Calculated properties

## CaPtAl₂ [Cmcm]
r2SCAN results
shear modulus: 45 GPa
Young's modulus: 112 GPa

## Ba2LaPaO6 [P21/c]
r2SCAN results
net magnetic moment: 0.00 μB/atom